Computed values

zinc-blende Si0.5Ge0.5, tin–vacancy complex (Sn_Ge–V_Si), an ordered alloy, charge -1, spin 1/2, about Cs symmetry, nucleus: Si with 3 Ge at 2.39 to 2.45 Å and 1 Sn at 2.73 Å, 4.29 Å from the atom with the most spin, mean of 2 alike | DD-PBE0 on HSE06 geometries (remark: sensitive to the k-mesh) | atomic spin population (Voronoi partitioning) 0.070 electrons